With DFT (PBEsol), we obtain for Hf2TiNbN4 (space group R3m) a volume of 10.6 Å³/atom.

With SevenNet-l3i5 (machine-learned potential), we obtain for Al2 La1 O6 Y1 (space group I-42m, No. 121) (+0.5% [001] uniaxial strain) an energy relative to the unstrained cell of 0.204 meV/atom and a uniaxial stress, positive in tension of 1.220 GPa.

Calculations on a 2D sheet of stannic sulfide (biaxial in-plane strain ε = +4.5%) with DFT-LDA yield a mean electron effective mass of 0.39 m_e.

Calculations on Al2 Ga1 N6 Sc3 (space group Cm, No. 8) (shear strain of +2.25% between the [100] and [001] directions) with DFT (PBEsol) yield a mean electron effective mass of 1.05 m_e.

With DFT (PBE), we obtain for Cr1 Pb2 S6 Sn1 (space group Amm2, No. 38) a calculated band gap of 0.00 eV.

With GFN1-xTB (tight binding), we obtain for a sheet of WSSe (-2% biaxial strain in its plane) (remark: without LO-TO splitting) a highest zone-center phonon frequency of 432 cm-1.

With DFT (PBEsol), we obtain for K1 La1 S4 Si1 (space group P2_1/m, No. 11) (under biaxial strain of +1.2% in the (001) plane) an energy relative to the unstrained cell of 1.287 meV/atom and a mean in-plane stress, positive in tension of 0.741 GPa.

With DFT (PBE), we obtain for Si4 Ta1 Ti3 (space group Pmmm, No. 47) (under biaxial strain of +1% in the (100) plane) a density of states within about 0.2 eV of the Fermi level of 0.628 states/eV per atom, an energy relative to the unstrained cell of 1.784 meV/atom and a mean in-plane stress, positive in tension of 2.016 GPa.